{"formula": "wurtzite CdS", "sg": "P63mc", "case": "neutral S vacancy, 36-atom cell, S-rich", "xc": "PBE+D3(BJ)", "remark": "doubtful: it includes the strain energy of another functional's geometry", "defect formation energy [eV]": 2.5}
{"formula": "GeSi2C2Sn", "sg": "P3m1, #156", "case": "neutral Sn-on-C antisite defect (Sn_C) (next to 3 Si and 1 Sn), relative to the pure elements, supercell of 24 atoms", "xc": "PBE+D3(BJ)", "remark": "doubtful: it includes the strain energy of another functional's geometry", "defect formation energy [eV]": 0.7}
{"formula": "GeSi3O8", "sg": "P2/m, #10", "case": "neutral Si-on-Ge antisite defect (Si_Ge), relative to the pure elements, supercell of 48 atoms", "xc": "DFT-PBE", "remark": "doubtful: it includes the strain energy of another functional's geometry", "defect formation energy [eV]": -3.6}
{"formula": "Sc2InN3", "sg": "P-3m1, #164", "case": "neutral interstitial Li atom (Li_i), relative to the pure elements, supercell of 48 atoms", "xc": "DFT (LDA)", "remark": "doubtful: it includes the strain energy of another functional's geometry", "defect formation energy [eV]": 1.7}
{"formula": "InGaAl2O6", "sg": "R3", "case": "neutral Al vacancy (site 2 of 2), 40-atom cell, from the pure elements", "xc": "DFT-PBEsol", "defect formation energy [eV]": 11.8}
{"formula": "HfZrN2", "sg": "P4/mmm, #123", "case": "neutral N self-interstitial (N_i), relative to the pure elements, supercell of 32 atoms", "xc": "PET-OMat-S (machine-learned potential)", "defect formation energy [eV]": 2.8}
{"formula": "Hf3ZrS8", "sg": "C2/m, #12", "case": "neutral vacancy on the S sublattice (V_S) (site 4 of 4), relative to the pure elements, supercell of 24 atoms", "xc": "DFT-PBE", "remark": "doubtful: it includes the strain energy of another functional's geometry", "defect formation energy [eV]": 3.5}
{"formula": "LiGaTe2", "sg": "P-4m2, #115", "case": "neutral vacancy on the Ga sublattice (V_Ga), relative to the pure elements, supercell of 32 atoms", "xc": "DFT-PBEsol", "defect formation energy [eV]": 3.2}
{"formula": "HfPtBi", "sg": "I4mm, #107", "case": "neutral Hf self-interstitial (Hf_i), relative to the pure elements, supercell of 27 atoms", "xc": "DFT-r2SCAN", "remark": "doubtful: it includes the strain energy of another functional's geometry", "defect formation energy [eV]": 1.5}
{"formula": "Hf3Nb2CN4", "sg": "R-3m, #166", "case": "neutral Nb-on-Hf antisite defect (Nb_Hf) (site 2 of 2), relative to the pure elements, supercell of 40 atoms", "xc": "DFT-r2SCAN", "remark": "doubtful: it includes the strain energy of another functional's geometry", "defect formation energy [eV]": 1.3}
{"formula": "LaPt2Si", "sg": "R-3m", "case": "neutral Si vacancy, 32-atom cell, from the pure elements", "xc": "PET-OMAD-S (machine-learned potential)", "defect formation energy [eV]": 2.5}
{"formula": "YIrCoSi2", "sg": "I-4m2, #119", "case": "neutral Y-on-Co antisite defect (Y_Co), relative to the pure elements, supercell of 25 atoms", "xc": "DFT-PBE", "defect formation energy [eV]": 2.7}
{"formula": "MoVS4", "sg": "P-6m2", "case": "neutral S vacancy (next to 3 V), 24-atom cell, from the pure elements", "xc": "MACE-MPA-0 (machine-learned potential)", "remark": "doubtful: it includes the strain energy of another functional's geometry", "defect formation energy [eV]": 1.3}
{"formula": "HfZrO4", "sg": "P-4m2, #115", "case": "neutral vacancy on the Zr sublattice (V_Zr), relative to the pure elements, supercell of 24 atoms", "xc": "WC", "remark": "doubtful: it includes the strain energy of another functional's geometry", "defect formation energy [eV]": 16.7}
{"formula": "Ga3AlO6", "sg": "Cm, #8", "case": "neutral O self-interstitial (O_i), relative to the pure elements, supercell of 30 atoms", "xc": "DFT-PBEsol", "defect formation energy [eV]": 2.1}
{"formula": "WReO6", "sg": "P4/mmm, #123", "case": "neutral vacancy on the O sublattice (V_O) (next to 2 Re), relative to the pure elements, supercell of 32 atoms", "xc": "DFT-PBEsol", "remark": "doubtful: it includes the strain energy of another functional's geometry", "defect formation energy [eV]": 4.4}